Computed values

Compound & Symmetry & System & Theory & Remark & Result \\
\hline
In$_{3}$GaN$_{2}$As$_{2}$ & Amm2, orthorhombic & neutral N-on-As antisite defect, 32 atoms per supercell, pure elements as reference & DFT-PBEsol & - & defect formation energy 0.2 eV \\
Nb$_{2}$RuAl$_{3}$ & - & (10$\bar{1}$0) slab, with a thickness of about 13 Å, orientation given in the ordered crystal's own axes & DFT-r2SCAN & - & D(E) averaged from about 0.2 eV below to about 0.2 eV above E$_{F}$ 0.609 states/eV per atom \\
Fr$_{2}$SnI$_{4}$ & - & (100) slab, with a thickness of about 12 Å, orientation given in the ordered crystal's own axes & DFT-HSE06 & - & electron affinity (EA) 3.0 eV \\
Mo$_{2}$SeTe$_{3}$ & P1, triclinic & Cl substituting for Se (site 1 of 2), 1 out of 4 & rVV10 & doubtful & substitutional energy 0.4 eV \\
TaCu$_{3}$Zn$_{2}$ & P4/mmm, tetragonal & neutral H interstitial, 24 atoms per supercell, pure elements as reference & DFT-HSE06 & doubtful: it includes the strain energy of another functional's geometry & defect formation energy -0.3 eV \\
Sc$_{2}$AsSb & P6$_{3}$/mmc, hexagonal & Sn substituting for Sb, 1 out of 8 & DFT (LDA) & doubtful: it includes the strain energy of another functional's geometry & substitutional energy 1.2 eV \\
Ti$_{4}$WRu$_{3}$ & P4/mmm, tetragonal & Mn substituting for Ti (8-fold site), 1 out of 16 & DFT-r2SCAN & - & substitutional energy 1.6 eV \\
Pt$_{2}$Al$_{3}$ & P$\bar{3}$m1, trigonal & Nb substituting for Al (6-fold site), 1 out of 18 & DFT-r2SCAN & - & unit-cell parameter a 4.251 angstrom; lattice parameter c 5.175 angstrom; average distance from the impurity site to the 6 nearest atoms 2.633 angstrom; volume change per atom 1.654 % \\
TiVN & P4/nmm, tetragonal & - & DFT-r2SCAN & - & mean atomic volume 11 Å³ per atom \\
Ca$_{4}$N$_{2}$BrI & R$\bar{3}$m, rhombohedral & - & DFT-HSE06 & - & formation energy per atom -1.4 eV per atom \\
Ba2Sc2O5 & Ima2 & neutral O vacancy (6-fold site), 36-atom cell & DFT-r2SCAN & - & avg. 1NN radial relaxation around the defect (+ outward, − inward) 0.166 angstrom; largest atomic shift in the host crystal 0.792 angstrom \\
CaMgSc4O8 & R3m & neutral Sc vacancy (6-fold site), 28-atom cell, from the pure elements & r2SCAN+D3(BJ) & - & defect formation energy 13.5 eV \\
Y4SiGeS2 & I-4m2 & (100) surface, 14.1 Å film & r2SCAN+SOC & - & theoretical E$_{gap}$ 0.0 eV \\
Ca2IrPt3Si4 & P-4m2 & neutral Ca vacancy, 30-atom cell, from the pure elements & DFT-HSE06 & doubtful: it includes the strain energy of another functional's geometry & defect formation energy 3.5 eV \\
Y$_{2}$Pt$_{3}$PdGa$_{2}$ & P3m1, trigonal & neutral Ga-on-Pd antisite defect, calculated in a cell of 32 atoms & DFT-HSE06 & - & D(E) averaged from about 0.4 eV below to about 0.4 eV above E$_{F}$ 0.397 states/eV per atom \\
BaSc$_{2}$ZrO$_{6}$ & Pmn2$_{1}$, orthorhombic & La substituting for Ba, 1 out of 4 & DFT-r2SCAN & - & total spin moment m$_{s}$ of the cell 1 μB; maximum local spin moment 0.096 μB \\
NiAs-type AlP & P63/mmc & Ti substituting for Al, 1 in 18 & PBEsol+DMFT & - & long-time d-shell moment in the paramagnet (maximum over sites) 0.136 μB; max. instantaneous d moment 1.512 μB \\
1T-TiS2 & P-3m1 & Ce substituting for Ti, 1 in 9 & r2SCAN+D3(BJ) & - & substitutional energy -0.3 eV \\
Al$_{4}$As$_{3}$Sb & I2$_{1}$2$_{1}$2$_{1}$, orthorhombic & Ge substituting for Sb, 1 out of 4 & DFT-HSE06 & - & theoretical max. energy gap near E$_{F}$ 1.570 eV; theoretical gap between the highest occupied and lowest unoccupied levels 0.000 eV \\
Sr$_{3}$Co$_{2}$O$_{4}$Cl$_{2}$(101) surface & I4/mmm, tetragonal & 7.6 Å thick film & DFT-r2SCAN & doubtful & spin polarisation of the electronic states near the Fermi level -12.92 % \\
Ti$_{5}$Te$_{4}$ & I4/m, tetragonal & - & N12 & - & D(E) averaged from about 0.4 eV below to about 0.4 eV above E$_{F}$ 0.819 states/eV per atom \\
laitakarite (Bi4Se3) & R-3m & Na substituting for Bi (6-fold site), 1 in 16 & SCAN+rVV10 & - & substitutional energy -1.5 eV \\
PdAl$_{3}$ & P2$_{1}$/m, monoclinic & Zn substituting for Al (3-fold site), 1 out of 36 & vdW-DF2 & - & D(E) averaged from about 0.4 eV below to about 0.4 eV above E$_{F}$ 0.265 states/eV per atom \\
K5AuBi2 & R-3m & Na substituting for K (next to 6 Bi and 8 K), 1 in 20 & SG4 & - & theoretical gap between the highest occupied and lowest unoccupied levels 0.196 eV \\